Formula; Space group; System; Method; Real part of the complex refractive index at 589 nm with excitonic effects; experiment
davemaoite (monocalcium silicate); No. 221; -0.75% biaxial strain in the (001) plane; HSE06+BSE; 1.944; unstrained CaSiO3 (wollastonite, P-1): refractive index 1.65 (average index)
orthorhombic AgCNS; -; +2% biaxial strain in the (001) plane; HSE06+BSE; 2.142; -